{"compound": "PbCdSn2Te4", "space_group": "P2/m", "system": "-2.4% uniaxial strain along [001]", "method": "GGA-PBEsol", "lowest optical phonon at the zone centre (negative if imaginary) [cm⁻¹]": 24.95}